Simulation summary

amorphous phase of InGaZnO$_4$ (3 K/ps quench), Ga atom (bonded to 5 O at 1.83 to 2.06 Å), defect-free, melt-quenched sample 4; r2SCAN with semicore states (remark: such values missed their lab check; a learned potential made the glass); quadrupole coupling C_Q of ⁷¹Ga: 22.6 MHz